Computed values

Task: estimate the ωB97M-V//PBE0-D3(BJ) result for the gas-phase reaction SiH3(NiPr2) + HF → SiH2F(NiPr2) + H2.
Answer: ΔrH(298 K) -145.6 kJ/mol, ΔG_rxn at 298 K and 1 bar -136 kJ/mol, ΔG_rxn at 500 K and 1 bar -130 kJ/mol and ΔG_rxn at 700 K and 1 bar -124 kJ/mol